Simulation summary

At the BLYP level, the (001) facet of Rb$_2$CoF$_4$ (I4/mmm, no. 139) (6.8 Å thick layer) shows a density of states within about 0.2 eV of the Fermi level of 0.797 states/eV per atom, a spin polarisation near the Fermi level of -100 % and a largest spin moment on one atom of 2.636 μB.